Simulation summary

Formula	Symmetry	Method	Formation enthalpy [eV/atom]	experiment
Lu-Zn compound LuZn12	I4/mmm	DFT (r2SCAN)	-0.18	-
KCdGeF7	C2	DFT (r2SCAN)	-2.76	-
rocksalt-derived Mg2NbN3	C2/m	DFT (r2SCAN)	-1.22	-
Hf-Pd-Be-Sn compound Hf13Pd13Be4Sn12	R3	DFT (r2SCAN)	-0.64	-
LaSnH	P4/nmm	DFT (r2SCAN)	-0.54	-
Li2CuN	P-3m1	DFT (r2SCAN)	-0.34	-
NbO2(ClO2)	C2	r2SCAN+rVV10	-1.53	-
Li3PtH3	P4/mmm	DFT (r2SCAN)	-0.51	-
zirconium osmium phosphide (ZrOsP)	P-62m	DFT (r2SCAN)	-1.01	-
Ba3Ga2Ge4O14	P321	DFT (r2SCAN)	-2.32	-
magnesium iron cobalt silicide (MgFe2Co2Si3)	P-4m2	DFT (r2SCAN)	-0.23	-
K2HfS2F2	C2/m	DFT (r2SCAN)	-2.63	-
Mg-In compound Mg2In	I41/amd	DFT (r2SCAN)	-0.12	-
Na2MgSnS4	I-4	DFT (r2SCAN)	-1.16	-
Dy-Pt-Ga compound Dy2Pt4Ga3	R-3m	DFT (r2SCAN)	-0.94	-
SrNiN	P42/mmc	DFT (r2SCAN)	-0.64	-
Rb2O	P-3m1	rev-vdW-DF2	-1.03	Rb2O (Fm-3m): formation enthalpy = -339 kJ/mol (298 K)
Li-Lu-Hg compound LiLuHg2	Fm-3m	DFT (r2SCAN)	-0.44	-
calcium yttrium telluride (CaYTe2)	P4/mmm	r2SCAN+rVV10	-1.72	-
Li-Bi compound LiBi3	P4/mmm	r2SCAN+rVV10	-0.17	-
Li-Pd-Be compound Li2PdBe	F-43m	DFT (r2SCAN)	-0.24	-
YB2C2	P4/mbm	r2SCAN+rVV10	-0.56	-
RbSnSb	P63mc	r2SCAN+rVV10	-0.43	-
LiHF2	R-3m	DFT (r2SCAN)	-2.46	formation enthalpy = -945.3 kJ/mol (298 K)
Al2CTe	I-42d	r2SCAN+rVV10	-0.26	-
Zr-Ti-Tc compound ZrTiTc	I4mm	DFT (r2SCAN)	-0.32	-
strontium lanthanum titanium oxide (SrLa4Ti4O15)	P321	DFT (PBEsol)	-3.38	-
cesium scandium chloride (Cs3Sc2Cl9)	R-3c	r2SCAN+rVV10	-2.55	-
MoONCl	P21/m	r2SCAN+D4	-1.06	-
Pa-Rh-Pb compound PaRhPb	F-43m	DFT (r2SCAN)	-0.54	-
Sr4I5F3	P-62m	DFT (r2SCAN)	-2.75	-
lithium titanium sulfide (Li2TiS3)	Imm2	r2SCAN+rVV10	-1.54	-